According to PBE0-D3(BJ)//ωB97X-D3(BJ), the formation of the MoF₂Cl⁺/F⁻ ion pair in electron collisions with free MoF₃Cl molecules (remark: not checked against measurements) has a thermochemical threshold Eth(0 K) of 10.52 eV.